{"compound": "BaCu2SnS2Se2", "space_group": "C2", "method": "GGA-PBEsol", "mean atomic volume [Å³/atom]": 24.0}